HSE06 on r2SCAN geometries gives interstitial B at the Si core of the basal 90° Shockley partial in SiC in P63mc (4H polytype, Burgers vector 1/3⟨1-100⟩, line along ⟨11-20⟩, glide plane (0001), core structure: glide set, with the double-period reconstruction, one defect per 12.3 Å of line) (remark: the same calculation in r2SCAN missed its lab check in Si; the clean core has a lower form, which was corrected for; the core shifts or is rebuilt, so it depends on the defects' spacing) a dislocation binding energy for a Fermi level 0.6 eV above the valence band maximum, positive if attractive of 1.81 eV and a dislocation binding energy for a Fermi level 2.91 eV above the valence band maximum, positive if attractive of 4.12 eV. r2SCAN meta-GGA gives Si_As at the Ga core of the perfect 60° dislocation in GaAs in No. 216 (Burgers vector 1/2⟨110⟩, line along ⟨110⟩, glide plane (111), core structure: glide set, with a 5/7 ring and a single period, one defect per 16.0 Å of line) (remark: this method missed its lab check in Si; includes the potential of a charged line, which depends on the cell) a defect–dislocation binding energy for q = -1, positive for attraction of 0.36 eV. r2SCAN meta-GGA gives perfect 60° dislocation with an interstitial Ag at its core, in Si in No. 227 (Burgers vector 1/2⟨110⟩, line along ⟨110⟩, glide plane (111), core structure: glide set, with a 5/7 ring and its core atoms paired along the line, one defect per 15.4 Å of line) (remark: this method missed its lab check) a dislocation binding energy for a Fermi level 0.21 eV above the valence band maximum, positive if attractive of 1.43 eV and a dislocation binding energy for a Fermi level 0.34 eV above the valence band maximum, positive if attractive of 1.43 eV.